Computed values

| Compound | Case | Method | Remark | Local s spin magnetization inside the PAW sphere [electrons] | α minus β p-electron population in the atom's PAW sphere [electrons] | Spin-up minus spin-down d occupation in the atom's PAW sphere [electrons] |
|---|---|---|---|---|---|---|
| amorphous InGaZnO4 | In atom (neighbours O at 2.01, 2.13, 2.25, 2.49 and 2.58 Å; nearest metal Ga at 3.13 Å; 2.06 Å from the defect) with the most spin in its sphere at an O vacancy (charge +1; the missing O was bonded to 3 In and 1 Zn; nearest metals In at 2.1 Å, In at 2.3 Å, In at 2.4 Å, Zn at 2.4 Å and Zn at 3.0 Å) | LAK on r2SCAN geometries | a learned potential made the glass; it may ionize in a larger cell; this form is never the stable one in HSE06 | 0.112 | 0.063 | -0.002 |